Simulation summary

* hexagonal BiCuMg14 (space group P-6m2, #187): r²SCAN spectral width of the indefinite-permittivity range 0.00 eV, interband ε2 averaged over 800–2500 nm 78